compound, symmetry, theory, enthalpy of formation [eV atom⁻¹]
Ta2Ru, "I4/mmm, No. 139", hybrid DFT (HSE06), -0.4
Ni3In2Bi, "P-6m2, No. 187", DFT-PBEsol, -0.1